At the PET-OMat-S (machine-learned potential) level, In2AlAsSb2 (Cm) shows an atomic volume of 32 Å³ per atom.